Computed values

Formula & Space group & System & Method & Result & experiment \\
\hline
Mn2Ni3Si3 & Pnma & no spin & r2SCAN & density 6.99 g/cm³; cohesive energy 4.57 eV/atom; states at Fermi level 0.623 per eV per atom & - \\
InTiN$_{2}$ & No. 143 & - & r2SCAN & density 6.09 g/cm³; energy above competing phases 116 meV/atom; cohesive energy 5.09 eV/atom; states at Fermi level 0.24 per eV per atom & - \\
V$_{3}$In$_{2}$Sn$_{5}$ & No. 2 & - & r2SCAN & density 7.33 g/cm³; energy above competing phases 58 meV/atom; cohesive energy 3.54 eV/atom; states at Fermi level 0.37 per eV per atom & - \\
HgNiO$_{2}$ & No. 166 & - & r²SCAN+U & density 9.34 g/cm³; energy above competing phases 12 meV/atom & - \\
AlOCl & No. 59 & - & SCAN & density 2.88 g/cm³ & density = 2.6 g/cm³ (powder, X-ray density, X-ray diffraction) \\
Ti3Ag2Ge3 & P21/m & - & r2SCAN & density 7.29 g/cm³; energy above competing phases 82 meV/atom; cohesive energy 4.34 eV/atom; states at Fermi level 0.31 per eV per atom & - \\
SnSb$_{2}$Se$_{3}$S & No. 11 & - & r²SCAN+rVV10 & density 5.53 g/cm³; energy above competing phases 12 meV/atom; cohesive energy 3.24 eV/atom & - \\
HfPdGe & No. 62 & - & r2SCAN & density 11.81 g/cm³; energy above competing phases -127 meV/atom; cohesive energy 5.64 eV/atom; states at Fermi level 0.05 per eV per atom & - \\
CuIn$_{3}$As$_{2}$Se$_{2}$ & No. 115 & - & r2SCAN & density 5.60 g/cm³; energy above competing phases 9 meV/atom; states at Fermi level 0.50 per eV per atom & - \\
Ge$_{3}$S$_{5}$ & No. 12 & - & r²SCAN+rVV10 & density 3.27 g/cm³; energy above competing phases 10 meV/atom; cohesive energy 3.81 eV/atom & - \\
Mo4C & P21 & - & r2SCAN & density 9.56 g/cm³; energy above competing phases 36 meV/atom; cohesive energy 6.07 eV/atom; states at Fermi level 0.56 per eV per atom & - \\
ordered LiIn$_{0.5}$Al$_{0.5}$Te$_{2}$ & No. 7 & - & r²SCAN+rVV10 & density 4.43 g/cm³; energy above competing phases 2 meV/atom; cohesive energy 3.24 eV/atom & - \\